Calculated properties

| crystal | symmetry | system | functional | remark | result | measured |
|---|---|---|---|---|---|---|
| Au | Fm-3m | - | revTPSS | - | density of states within about 0.2 eV of the Fermi level 0.278 states/eV per atom; mean Fermi velocity 13.61 10⁵ m/s; shear modulus (Hill average) 30.40 GPa; Young's modulus (Hill average) 86.30 GPa; elastic constant C11 199.8 GPa; elastic constant C12 167.1 GPa | shear modulus = 28 GPa (hard), Young's modulus = 79 GPa (annealed), C11 = 186 GPa (fcc), C12 = 163 GPa (fcc, 298 K) |
| 4H-Ag | P63/mmc | - | optB88-vdW | - | density of states within about 0.2 eV of the Fermi level 0.282 states/eV per atom; mean Fermi velocity 13.85 10⁵ m/s; energy relative to the R-3m structure 0.63 meV/atom | - |
| HfTiSe4 | Cmmm | - | LAK | - | density of states within about 0.2 eV of the Fermi level 0.066 states/eV per atom | - |
| Cd2Se2SnTe | P3m1 | P = 6 GPa | GGA-PBE | - | density of states within about 0.2 eV of the Fermi level 0.142 states/eV per atom | - |
| BiCu6Ga | P-6m2 | +0.5% (0001) biaxial strain | AM05 | - | density of states within about 0.2 eV of the Fermi level 0.302 states/eV per atom | - |
| CoFeMnPt | P4mm | - | LDA | - | density of states within about 0.2 eV of the Fermi level 0.764 states/eV per atom; mean Fermi velocity 2.961 10⁵ m/s; spin polarisation near the Fermi level -52.47 %; largest spin moment on one atom 3.336 μB | - |
| MnCuF4 | Cmmm | on the lattice of MnFeF4 | r²SCAN | - | density of states within about 0.2 eV of the Fermi level 0.334 states/eV per atom; spin polarisation near the Fermi level 100 %; largest spin moment on one atom 3.878 μB | - |
| Bi2Zn3 | Pn-3m | P = 6 GPa | GGA-PBE | doubtful | density of states within about 0.2 eV of the Fermi level 0.230 states/eV per atom | - |
| IrSiV | P-62m | - | GGA-PBE | - | density of states within about 0.2 eV of the Fermi level 0.854 states/eV per atom; spin polarisation near the Fermi level 34.42 %; largest spin moment on one atom 1.157 μB | - |
| HfW2CN2 | P3m1 | on the lattice of HfNb2CN2 | optB88-vdW | - | density of states within about 0.2 eV of the Fermi level 0.506 states/eV per atom | - |
| NbSSe | R3m | - | optB88-vdW | - | density of states within about 0.2 eV of the Fermi level 0.967 states/eV per atom; mean Fermi velocity 2.073 10⁵ m/s; shear modulus (Hill average) 25.03 GPa; Young's modulus (Hill average) 63.98 GPa; elastic constant C11 154.5 GPa; elastic constant C12 53.19 GPa | - |
| MoReS4 | P-6m2 | at 1 GPa | GGA-PBE | - | density of states within about 0.2 eV of the Fermi level 0.530 states/eV per atom | - |